Calculated properties

## α-cristobalite SiO2(101) surface with 4.9 single silanol groups per nm², C atom (in a molecule with no bond to the surface; bonded to 3 H and C; one of 4 alike) of intact adsorbed Si(OEt)4, coverage 0.61 per nm²
r2SCAN+rVV10 results
interatomic distance between bonded C and H atoms: 1.09 Å
carbon–carbon bond length: 1.51 Å
height relative to the topmost heavy atom of the surface before adsorption: 1.9 Å